{"compound": "F on O's site in amorphous In-Zn oxide (In:Zn = 1:3)", "system": "at an O site originally bonded to Zn at 1.95 Å, Zn at 1.98 Å, Zn at 2.01 Å, In at 2.22 Å", "method": "HSE06", "remark": "a learned potential made the glass; not checked against measurements; one site in one model", "reaction energy ΔE for V_O (charge 0) + ½F2 → filled site (charge +1) with E_F at the conduction band minimum (negative if favourable) [eV]": -4.44, "reaction energy ΔE for V_O (charge +2) + ½F2 → filled site (charge +1) with E_F at the conduction band minimum (negative if favourable) [eV]": -5.38}